[rev-vdW-DF2] clean Si(001)-2×1, band of the Si-H stretch of SiH bonded to three Si (one mode per cell) at the reacting site after the step SiH4(g) → SiH3* + H* (at the two atoms of one dimer (bare Si and bare Si)), 2.4 nm² cell (remark: the product may have lower forms): d_avg of the bonds involved in the stretching mode = 1.506 angstrom
[transition-state theory on optB88-vdW//r2SCAN+rVV10] amorphous InGaZnO₄ with 6.9 OH/nm², reaction MoO2Cl2 → MoO2Cl* + Cl* at a full inhibitor layer of (dimethylamino)trimethylsilane (bound by SiMe3(NMe2) + H* → SiC3H9* + C2H7N; 3.4 per nm²), less one molecule per cell,, 1.16 nm² cell, gas at 10 Pa (remark: not checked against measurements; one patch of a glass that a learned potential made; the slab has a lower form; with estimated vibrations): log10 of forward reaction events per site per second at 400 °C, disregarding the reverse reaction = 4.2
[PBEsol at r2SCAN's lattice] monoclinic HfO2 [P21/c], N on O's site, charge +4, at a 3-fold site of O, C1 symmetry: ⟨d(N–O)⟩ over 2 O neighbors of the defect N = 1.362 angstrom
[r²SCAN] amorphous phase of In-Ga-Zn-O with 4:2:3 cation stoichiometry, In atom (neighbours O at 2.08, 2.15, 2.16, 2.22 and 2.25 Å; nearest metal In at 3.00 Å; 2.14 Å from the defect) at an O vacancy (charge +1; the missing O was bonded to 3 In; nearest metals In at 2.1 Å, In at 2.1 Å, In at 2.5 Å, Zn at 2.9 Å and In at 3.3 Å) (remark: a learned potential made the glass; it may ionize in a larger cell; this form is never the stable one in HSE06): s-like net spin within the atom's PAW radius = 0.034 electrons, on-site p spin magnetisation within the PAW radius = 0.031 electrons, net spin of d character in the atom's projector augmented-wave sphere = 0.009 electrons
[LC-ωPBE-D3(BJ)/SMD//B3LYP-D4] the aqueous cleavage of the Sn-O bond of Sn(OH)3-OSn(OH)3 (a cluster model of SnO2) by acetic acid, 3 further explicit waters, etchant at 1 mol/L, a path on which the metal first binds the new group (remark: this method missed its lab check; the metal has fewer neighbors than in many solids, so may react far more easily than its film; the metal may hold too few waters; ωB97M-V's barriers on metals are below measured ones; forms with a further bridge, which can be much lower, were left out): free energy of activation ΔG_act (25 °C, max. rise from reactants or any prior minimum) = 55.7 kJ/mol, base-10 logarithm of the per-bond Eyring rate in s⁻¹ at 25 °C and an etchant concentration of 1 mol L⁻¹ = 3.0
[rev-vdW-DF2] TMA/Ag(111) (clean surface), coverage 0.87 per nm², intact: shortest bond from adsorbate Al to surface Ag = 3.00 angstrom
[r²SCAN] In at the (10-12)[1-210] symmetric tilt grain boundary in hcp Ru, one solute atom per 0.69 nm² (remark: this method missed its lab check): minimum segregation energy over all sites, relative to a substitutional site in bulk Ru (negative if bound) = -0.68 eV
[DD-PBE0 on HSE06 geometries] α-quartz O₂Si, O–O defect pair (Oᵢ–Oᵢ), charge -1, spin 1/2, about C1 symmetry, nucleus: O with 1 O at 1.31 Å and 1 Si at 2.03 Å, part of the defect and with the most spin (remark: the sign means little, as η is near 1): ¹⁷O CQ = 14.2 MHz
[LDA] (La, N) co-substituted perovskite SrTiO₃ (1 La on Sr sites and 1 N on O sites per 8 formula units), lowest arrangement found, stress-free, space group C2, pseudocubic axes a ≤ b ≤ c, single domain at 0 K and fixed strain (remark: the same calculation in r2SCAN+rVV10 missed its lab check; functionals disagree on whether it's polar; the cell is polar, so this may be a frozen ferroelectric's response; omits the quantum motion that keeps real SrTiO3 non-polar): effective dielectric constant along the c axis over a ±1 MV/cm field range = 189, P_ind along c (E = 1 MV/cm) = 16.68 μC/cm2, energy stored per unit volume in a 1 MV/cm field parallel to c = 6.25 J/cm³
[r2SCAN+rVV10] a 3-atom Ni cluster on TiN(111), with a full layer of O in the places of the next N, lowest form found, unreacted with the surface (remark: this method missed its lab check; rests on an intact structure that is metastable against reacting with the surface; an idealized termination): dissociation energy for loss of one atom as an isolated adatom = 1.46 eV
[scalar-relativistic PBE0] an isolated pair of neutral Be and Ga atoms, lowest electronic state found, relative to the separate atoms (remark: not checked against measurements): V(r = 1.4 Å) = 5.563 eV, V(r = 1.5 Å) = 3.568 eV, V(r = 1.6 Å) = 2.198 eV, V(r = 1.8 Å) = 0.714 eV, V(r = 2 Å) = -0.268 eV, V(r = 2.2 Å) = -0.660 eV
[transition-state theory on optB88-vdW//r2SCAN+rVV10] clean W(110), reaction [C3H8N]* + HfCp(NMe2)3 → NMe2* + [C3H8N]Hf(C5H5)(NMe2)2* (HfCp(NMe2)3 = (cyclopentadienyl)tris(dimethylamido)hafnium) at a full inhibitor layer of trimethylamine (bound by NMe3 → C3H8N* + ½ H2; 3.4 per nm²), less one molecule per cell,, 1.48 nm² cell, gas at 10 Pa (remark: not checked against measurements; a product has no bond to the surface, and might desorb; with estimated vibrations): log10 of the net rate per site in s⁻¹ at 150 °C, ignoring competing reactions = -25.7, log10 of the net rate per site in s⁻¹ at 250 °C, ignoring competing reactions = -22.2, log10 of the net rate per site in s⁻¹ at 350 °C, ignoring competing reactions = -19.7